r2SCAN + Landauer transport run on Σ3 (110) twist grain boundary in fcc Cu (remark: this method missed its lab check; a lower structure may exist) finished: specific resistance = 0.117 fΩ m², mean electron reflection probability = 12.1 %, Landauer conductance per area = 1.031 ×10¹⁵ S/m²
PBEsol + Landauer transport run on Σ79 (10 7 3)[-111] symmetric tilt grain boundary in bcc Mo (remark: the same calculation in r2SCAN missed its lab check) finished: specific resistance = 0.752 fΩ m², mean electron reflection probability = 48.0 %, Landauer conductance per area = 0.6392 ×10¹⁵ S/m²
LAK + Landauer transport run on Σ5 (430)/(100)[001] asymmetric tilt grain boundary in fcc Rh (remark: the same calculation in r2SCAN missed its lab check) finished: specific resistance = 0.475 fΩ m², mean electron reflection probability (incident from the (430) grain) = 52.6 %, mean electron reflection probability (incident from the (100) grain) = 53.4 %, Landauer conductance per area = 1.116 ×10¹⁵ S/m²
PBEsol + Landauer transport run on the bcc W(110) / 7 F atoms per nm² / bcc W(110) junction, listed from the bottom up, close-packed rows parallel (remark: the same calculation in r2SCAN missed its lab check on sharp joins of pure metals; an idealized interface) finished: specific resistance = 1.08 fΩ m², mean electron reflection probability = 49.1 %, Landauer conductance per area = 0.4530 ×10¹⁵ S/m²
PBEsol + Landauer transport run on Σ41 (443)[1-10] symmetric tilt grain boundary in CsCl-type IrAl (remark: the same calculation in r2SCAN missed its lab check on pure metals' clean boundaries; may depend on the cell's size; may not be converged) finished: specific resistance = 7.69 fΩ m², mean electron reflection probability = 71.5 %, Landauer conductance per area = 0.09295 ×10¹⁵ S/m²
PBEsol+SOC + Landauer transport run on Σ7 (111) twist grain boundary in fcc Ir (remark: the same calculation in r2SCAN missed its lab check; may not be converged) finished: specific resistance = 0.506 fΩ m², mean electron reflection probability = 47.9 %, Landauer conductance per area = 0.9461 ×10¹⁵ S/m²
LAK + Landauer transport run on the asymmetric 78.6° tilt grain boundary about [110], (0 0 1)/(-7 7 2) in CsCl-type NiAl (remark: the same calculation in r2SCAN missed its lab check on pure metals' clean boundaries) finished: specific resistance = 0.791 fΩ m², mean electron reflection probability (incident from the (0 0 1) grain) = 42.4 %, mean electron reflection probability (incident from the (-7 7 2) grain) = 46.2 %, Landauer conductance per area = 0.5602 ×10¹⁵ S/m²
LAK + Landauer transport run on Σ55 (756)[11-2] symmetric tilt grain boundary in bcc Ta (remark: the same calculation in r2SCAN missed its lab check) finished: specific resistance = 0.661 fΩ m², mean electron reflection probability = 51.9 %, Landauer conductance per area = 0.7857 ×10¹⁵ S/m²
LAK + Landauer transport run on the (1 1 10)[1-10] symmetric tilt grain boundary in C11b MoSi2 (remark: the same calculation in r2SCAN missed its lab check on pure metals' clean boundaries; sensitive to the cell, as the crystal has few channels) finished: specific resistance = 14.9 fΩ m², mean electron reflection probability = 63.0 %, Landauer conductance per area = 0.04224 ×10¹⁵ S/m²